Calculated properties

We ran RPBE//rev-vdW-DF2 on the surface reaction Si₂H₆_ads → SiH₃SiH₂_ads + H_ads on Ru(101̄5) with 8.9 × 10¹⁴ cm⁻² of preadsorbed O (1.35 nm² cell) (remark: it may split as it lands; the search may have missed a lower arrangement of the layer; the barrier may be too low, as DFT didn't follow the whole path; the top lies below the separated reactants or products) and found that its transition-state energy relative to the adsorbed reactant is -0.12 eV.